Simulation summary

Compound  Symmetry  Case  Theory  Remark  Theoretical band gap [eV]
(110)-oriented HfPdCu surface  P4/mmm  4.7-Å-thick slab  OFR2  -  0.00
SrGeF6  Immm  -  HSE06  -  8.66
Rb2SrZn2Se2S2  Cm  -  HSE06  -  2.80
FeSi4As2P2  P1  -  WC  -  0.92
(110)-oriented Ta3Cr surface  P4/mmm  4.5-Å-thick slab  HSE06  -  0.00
(100)-oriented Cd3Hg2SeTe4 surface  Imm2  6.8-Å-thick slab  PBEsol  -  1.02
(010)-oriented Y4CoPd surface  C2/c  13.1-Å-thick slab  r2SCAN  -  0.00
(100)-oriented LaPdAgSn2 surface  P4/nmm  4.6-Å-thick slab  HSE06  -  0.00
La3Ir  Pnma  -  HSE06  -  0.00
Ga5AlN3Sb3  Cm  -  r2SCAN+D3(BJ)+SOC  doubtful: the gap is so narrow that the bands may be crossed or inverted  0.14
Zn8Se4Te3S  R3m  -  HSE06  -  1.65
(100)-oriented Sc4TiSb5 surface  I4/mmm  8.1-Å-thick slab  r2SCAN+D3(BJ)-ATM+SOC  -  0.00